DFT results

Compound; Space group; System; Functional; Remark; Result
Cu2Mn2AsSb; No. 99; Vac_As^0 defect, 24-atom cell; GGA-PBEsol; doubtful: the result may have an error that comes from the set-up or the analysis; total magnetic moment per cell 0.330 μ_B
M'-type YTaO4; -; Vac_Y^0 defect, 24-atom cell; GGA-PBE; -; "total magnetic moment per cell 3 μ_B; largest single-site spin moment (m_max) 0.428 μ_B"
sinoite (Si2N2O); -; Cl_O defect, 1 in 6; GGA-PBE; -; "total magnetic moment per cell 1 μ_B; largest single-site spin moment (m_max) 0.410 μ_B"
Cu2InGaO4; No. 12; Vac_In^0 defect, 32-atom cell; r²SCAN; doubtful; "total magnetic moment per cell 3 μ_B; largest single-site spin moment (m_max) 0.291 μ_B"
Cd2STe; No. 156; Sb_S defect, under +3% of biaxial strain in the (0001) plane (on the ordered crystal's own axes), 16.7% Sb; HSE06+D3(BJ); doubtful; "total magnetic moment per cell 0.499 μ_B; largest single-site spin moment (m_max) 0.061 μ_B"
SrLaAlO4; No. 107; Pb_Al defect, 1 in 5; RPBE; -; "total magnetic moment per cell 1 μ_B; largest single-site spin moment (m_max) 0.261 μ_B"
Pb4Al2TaNbO12; I4/mmm; neutral Al interstitial, 40-atom cell; r²SCAN; doubtful; "total magnetic moment per cell 0.111 μ_B; largest single-site spin moment (m_max) 0.020 μ_B"
ScLuAl2O6; No. 164; Cl_O defect (site 1 of 3), 1 in 18; GGA-PBEsol; -; "total magnetic moment per cell 0.938 μ_B; largest single-site spin moment (m_max) 0.232 μ_B"